Calculations on WC-type zirconium monosulfide with DFT (PBE) yield a shear elastic modulus of 86.8 GPa and an elastic modulus (E) of 216 GPa.

Calculations on Cs3VO(CO3)(O2)2 (Cm, No. 8) with r2SCAN+rVV10 yield a shear elastic modulus of 10 GPa and an elastic modulus (E) of 27 GPa.

Calculations on LiTiIrPd (F-43m, No. 216) with DFT (r2SCAN) yield a shear elastic modulus of 64 GPa and an elastic modulus (E) of 170 GPa.

Calculations on LiVSi2O6 (C2/c, No. 15) with DFT (PBE) yield a shear elastic modulus of 64 GPa and an elastic modulus (E) of 162 GPa.

Calculations on Nd2O2(SO4) (C2/c) with r2SCAN+rVV10 yield a shear elastic modulus of 51 GPa and an elastic modulus (E) of 134 GPa.

Calculations on LiZnGe (P-6m2, No. 187) with DFT (r2SCAN) yield a shear elastic modulus of 39 GPa and an elastic modulus (E) of 95 GPa.

With DFT (r2SCAN), we obtain for Gd2AgGa3 (P3m1, No. 156) a shear elastic modulus of 48 GPa and an elastic modulus (E) of 119 GPa.

With DFT (PBE), we obtain for Sc2TaReC4 (Immm, No. 71) a shear elastic modulus of 142.2 GPa and an elastic modulus (E) of 352 GPa.

Calculations on W2FeNiB2 (Pmn21, No. 31) (treated as non-magnetic) with DFT (r2SCAN) yield a shear elastic modulus of 200 GPa and an elastic modulus (E) of 503 GPa.

Calculations on BeB2O4 (I-4, No. 82) with DFT (r2SCAN) yield a shear elastic modulus of 172 GPa and an elastic modulus (E) of 412 GPa.

Calculations on TaIr3Ge4 (Pm, No. 6) (treated as non-magnetic) with DFT (r2SCAN) yield a shear elastic modulus of 66 GPa and an elastic modulus (E) of 176 GPa.

With DFT (PBE), we obtain for TmRh4B4 (P42/nmc, No. 137) a shear elastic modulus of 95.1 GPa and an elastic modulus (E) of 251 GPa.